Computed values

TiSiO4 in C2, N_O (site 5 of 5), dopant: N, 12.5%
functional: rev-vdW-DF2
net spin magnetization integrated over the cell: 1 μ_B
largest local spin magnetic moment μ_spin: 0.518 μ_B

ordered Mg0.75Zn0.25O in Cmmm, v_Zn^×, 32-site supercell
functional: r2SCAN+D4
net spin magnetization integrated over the cell: 2 μ_B
largest local spin magnetic moment μ_spin: 0.217 μ_B

InYSc2N4 in Pmm2, neutral Y vacancy, 32-atom cell
functional: DFT (LDA)
remark: doubtful: the moment doesn't fit the electron count, so bands are partly filled on this k-mesh
net spin magnetization integrated over the cell: 1.98 μ_B
largest local spin magnetic moment μ_spin: 0.393 μ_B

ordered MgTe0.25Se0.75 in P-43m, v_Mg^×, 32-site supercell
functional: DFT (r2SCAN)
net spin magnetization integrated over the cell: 2.001 μ_B
largest local spin magnetic moment μ_spin: 0.334 μ_B

TiSnS3Se in P3m1, Bi_Sn, 1/4 substitution
functional: DFT (LDA)
remark: doubtful
net spin magnetization integrated over the cell: 0.000 μ_B
largest local spin magnetic moment μ_spin: 0.000 μ_B

WVS4 in P-6m2, Br_S (next to 3 V), dopant: Br, 25%
functional: DFT (LDA)
net spin magnetization integrated over the cell: 0.000 μ_B
largest local spin magnetic moment μ_spin: 0.000 μ_B

pyrite CoS2, Se_S, dopant: Se, 12.5%
functional: DFT (r2SCAN)
remark: doubtful
net spin magnetization integrated over the cell: 4 μ_B

Sr2CaO3 in P-3m1, N_O (next to 3 Ca and 3 Sr), -2.4% biaxial strain in the (0001) plane (cubic {111}), 16.7% N substitution
functional: rSCAN
net spin magnetization integrated over the cell: 1 μ_B
largest local spin magnetic moment μ_spin: 0.685 μ_B